Calculations on Cu2TiO4 in I4/mmm with DFT-r2SCAN yield a net magnetization of 0.00 μB/atom.

With DFT (LDA), we obtain for ScTaMn₄ in F4̄3m a V/N of 12.6 Å³ per atom.

Calculations on Cu₄WO₅ in Pma2 with DFT-r2SCAN yield a calculated smallest direct band-gap energy E_g,dir of 0.51 eV.

With DFT-r2SCAN, we obtain for LiMnCrS₃ in R3c a spin polarisation of the current along its most favourable direction of 0.00 %, a largest altermagnetic band splitting of 0.00 eV, an average AM spin splitting of 0.000 eV and an E(lowest non-altermagnetic order) − E(lowest altermagnetic order) of -2.6 meV per magnetic atom.

With DFT-r2SCAN, we obtain for MoSi₃ in I4/mmm a density of 5.19 g/cm^3, an energy above the lowest-energy combination of other phases of 298 meV/atom, an E_coh per atom of 4.96 eV/atom and a density of states at the Fermi level of 0.32 per eV per atom.

Calculations on calcium magnesium oxide in Cmc2₁ with DFT-r2SCAN yield a ΔE_f of -3.02 eV/atom.

With DFT-r2SCAN, we obtain for BaVC in P4/nmm a density of 4.17 g/cm^3, an energy above the lowest-energy combination of other phases of 110 meV/atom, an E_coh per atom of 5.08 eV/atom and a density of states at the Fermi level of 0.34 per eV per atom.

With DFT-r2SCAN, we obtain for Nb₃V₂Ge in C2/c an energy above the lowest-energy combination of other phases of 29 meV/atom, an E_coh per atom of 5.68 eV/atom and a density of states at the Fermi level of 0.88 per eV per atom.

Calculations on Zr3Co3Ge2P in P-62m with DFT-r2SCAN yield a V/N of 15.2 Å³ per atom.

Calculations on BaCa₂MnPHF₄ in R3m with DFT-r2SCAN yield an energy above the lowest-energy combination of other phases of 93 meV/atom.

Calculations on SrO2 in Pa-3 with DFT-HSE06 yield a calculated smallest direct band-gap energy E_g,dir of 5.18 eV and a calculated band gap with SOC of 5.14 eV.

With diffusion Monte Carlo on cohesion (with LDA's fixed nodes, against r2SCAN), we obtain for CsCN in R3m a DMC correction to the cohesive energy of 0.06 eV/atom.

With DFT-r2SCAN, we obtain for Fe₂Ni₂Ir in C2 a V/N of 12.0 Å³ per atom.

Calculations on Hg₄SiO₄ in C2/c with r2SCAN+rVV10 yield a calculated VBM–CBM gap of 1.11 eV.

Calculations on PbTiO₄ in P2/c with r2SCAN+rVV10 yield a V/N of 11.9 Å³ per atom.

With r2SCAN+U, we obtain for CaLaMnNbO₆ in P2₁ a ΔE_f of -3.20 eV/atom.

Calculations on CuWO₃ in C2/m with DFT-r2SCAN yield a ΔE_f of -1.61 eV/atom.

With DFT-r2SCAN, we obtain for FeAlGe2 in Pmma (remark: the magnetic order is undecided) a maximum local magnetic moment of 2.45 μ_B, a saturation magnetisation μ_0M_s of 0.00 T, a Fermi-level spin polarization magnitude of 0.00 % and an E(lowest non-FM order) − E(FM) of -1 meV per magnetic atom.

With r2SCAN+rVV10, we obtain for Mg₂Ti₂Se₅ in P1 (remark: the magnetic order is undecided) a maximum local magnetic moment of 0.81 μ_B, a saturation magnetisation μ_0M_s of 0.06 T and a Fermi-level spin polarization magnitude of 23 %.

Calculations on RaBa₂HfO₅ in Immm with DFT-r2SCAN yield a density of 7.68 g/cm^3 and an E_coh per atom of 6.10 eV/atom.

With PBEsol+DMFT at 600 K with a fixed double counting, we obtain for Nb₃Fe₂CoC in Fd3̄m (double counting: fixed, bands: pbesol, kelvin: 600) a magnetic-ion contribution to the states at the poorer edge of the DMFT gap (0 if there is no gap or a wide band sets it) of 0.00 %.

With DFT-r2SCAN, we obtain for Hf₂Ti₅ in R3̄m an E(lowest non-FM order) − E(FM) of -12 meV per magnetic atom.

With r2SCAN+rVV10, we obtain for Ge₂Bi₅ in C2/m a V/N of 34.2 Å³ per atom.

Calculations on the (103) surface of YAgOTe in P4/nmm with DFT-r2SCAN yield a surface energy per unit area of 0.72 J/m2.